CsSr2YBr8 (P2/m)
functional: r2SCAN+rVV10 shifted to the HSE06 gap
n at 589 nm along the indicatrix axis 25° from the crystallographic c axis: 1.75
refractive index for 589 nm light polarised at an angle of 25° to the a-axis: 1.78
index of refraction along b at a wavelength of 589 nm: 1.78